Calculated properties

Crystal; Symmetry; System; Functional; Remark; Result
SrGaScS4; P4/nbm; -; PBEsol; -; atomic volume 23.8 Å³ per atom
Al2GaNP2; P3m1; +1% biaxial strain in (0001), no Poisson relaxation; r2SCANh; -; theoretical smallest valence-to-conduction band gap at the same k-point 1.028 eV
Ag3Pt; Pm-3m; -; HSE06; doubtful; density of electronic states g(E) within roughly 0.2 eV on either side of the Fermi level 0.222 states/eV per atom
Al5As6In; R3; -; r2SCAN; -; "C33 153.8 GPa; C44 33.52 GPa; Voigt-Reuss-Hill Poisson ratio ν_VRH 0.263; HV (empirical estimate) 6.186 GPa; longitudinal sound velocity vl (polycrystalline) 5.588 km/s; vt (polycrystal) 3.167 km/s"
Sr2Ni3P4; P-4m2; -; r2SCAN; -; theoretical bandgap 0.00 eV
As6Hf4PbSn; I-42m; (100) plane strained biaxially by -0.8%; PBEsol; doubtful; density of electronic states g(E) within roughly 0.4 eV on either side of the Fermi level 0.387 states/eV per atom
RuCu8; I4/mmm; at 9 GPa; HSE06; -; atomic volume 11.5 Å³ per atom
AgBiIn2Sn; P3m1; -; PBEsol; -; compression modulus 52 GPa
SrMgCu2Zn2; P-3m1; -; HISS; -; density of electronic states g(E) within roughly 0.2 eV on either side of the Fermi level 0.389 states/eV per atom
AlBIn2Sb4; Amm2; -; PBEsol; -; E_f 0.19 eV atom⁻¹
BrI5K2Th; Cm; -; r2SCAN+D3(BJ); -; highest Γ-point phonon frequency of the simulation cell 171.9 cm⁻¹
B2GaO6Sr; R-3; (0001) plane strained biaxially by +1%; PBEsol; -; atomic volume 11.3 Å³ per atom